Ag2Te2O7 (space group #74) (+1.5% equibiaxial strain in (001)) was studied in MACE-MPA-0 (machine-learned potential), where its volume equals 14 Å³/atom.
Within r2SCAN meta-GGA, Cu2SrSe4 (space group #88) (+3.6% equibiaxial strain in (001)) is found to have a volume of 25 Å³/atom.
ZrHf3S8 (space group #47) was studied in MACE-MPA-0 (machine-learned potential), where its volume equals 20 Å³/atom.
SnSrCs2GeSe4 (space group #8) was studied in DFT (PBEsol), where its volume equals 33 Å³/atom.
Within r2SCAN meta-GGA, WLiAgO4 (space group #5) (ordered, space group C2) is found to have a volume of 14 Å³/atom.
Within BEEF-vdW, RuPt5 (space group #65) is found to have a volume of 16 Å³/atom.
Within DFT (PBEsol), SnPb5S5Te (space group #156) is found to have a volume of 27 Å³/atom.
Within HSE06 hybrid DFT, CdK2SiTe4 (space group #42) (+0.75% equibiaxial strain in (010)) is found to have a volume of 34 Å³/atom.
Within HSE06 hybrid DFT, Li5PTe (space group #123) is found to have a volume of 17 Å³/atom.
TiZr2HfN4 (space group #47) was studied in MACE-MPA-0 (machine-learned potential), where its volume equals 12 Å³/atom.
Ti3B2O (space group #71) was studied in DFT (PBEsol), where its volume equals 10 Å³/atom.
Within MS0, stannite copper cadmium tin sulfide (-1% [100] uniaxial strain) is found to have a volume of 21 Å³/atom.
Ir3Ru2NiBa3As6 (space group #22) (+1.2% equibiaxial strain in (100)) was studied in MACE-MPA-0 (machine-learned potential), where its volume equals 22 Å³/atom.
Ti5Si (space group #155) (at 5 GPa) was studied in PET-OMAD-S (machine-learned potential), where its volume equals 15 Å³/atom.
PbMn4Sr2Si3 (space group #38) was studied in PET-OMat-S (machine-learned potential), where its volume equals 19 Å³/atom.
MoHfN2 (space group #187) (at 4 GPa) was studied in DFT (PBEsol), where its volume equals 11 Å³/atom.